zirconium niobium nitride Zr3Nb2N5 [C2/m, #12], (100) surface plane, 18.4 Å thin film
functional: DFT (r2SCAN)
average DOS within approximately ±0.2 eV of the Fermi level: 0.304 states/eV per atom